Computed values

- rhombohedral AlIn3O6 in R-3, rhombohedral, R3 order with 12% unlike pairs: MACE-MPA-0 (machine-learned potential) formation enthalpy -2.02 eV atom⁻¹
- orthorhombic VTiGe2Si2 in F222, orthorhombic: PET-OMAD-S (machine-learned potential) lowest zone-center optical phonon frequency (negative if imaginary) 130.1 cm-1